ScInSe2 [R3m] by HISS => calculated VBM–CBM gap 0.72 eV
AlTl4AgSe8 [P-42m, tetragonal], at the lattice parameters of AgIn4AlSe8 by CAM-B3LYP => calculated VBM–CBM gap 3.13 eV
CaSr3SO3 [Amm2, orthorhombic] by DFT (PBEsol) => calculated VBM–CBM gap 2.56 eV
AgRhTi4 [P4/mmm, tetragonal] by mBEEF => calculated VBM–CBM gap 0.00 eV
YCd2AsO6 [R3, rhombohedral] by hybrid DFT (HSE06) => calculated VBM–CBM gap 3.54 eV
CdMgSe2 [I-42d, tetragonal] by DD-RSH-CAM => calculated VBM–CBM gap 3.11 eV
Al2AuAgSe4 [I-4, tetragonal] by r²SCAN+D3(BJ) => calculated VBM–CBM gap 1.20 eV
cadmium carbodiimide [R-3m, rhombohedral], (0001)-plane biaxial strain: +0.5% by hybrid DFT (HSE06) => calculated VBM–CBM gap 3.63 eV
Al2GaInP4 [P-42m, tetragonal] by RS-DDH => calculated VBM–CBM gap 2.25 eV
rubidium dichloroiodate [P63/mmc, hexagonal] by r²SCANh+SOC => calculated VBM–CBM gap 2.99 eV
Cd2Cs2SSe2 [C2/m, monoclinic] by GW (G0W0 from r²SCAN) => calculated VBM–CBM gap 2.68 eV
NaGaGeBrCl5 [P1] by DFT-LDA => calculated VBM–CBM gap 2.04 eV